In experiments on BaMoO4 (I41/a), the formation enthalpy is -370 kcal/mol (298 K). LDA gives BaMoO4 (P21/m) a formation energy from the elements of -2.8 eV per atom.

BEEF-vdW gives HfPd3Au2 (Cmmm, No. 65) a formation energy from the elements of -0.6 eV per atom.

PBEsol gives Ti3RuPt2Fe3Al3 (Imm2) a formation energy from the elements of -0.7 eV per atom.

WC gives Ta2WSi6 (C222) a formation energy from the elements of -0.5 eV per atom.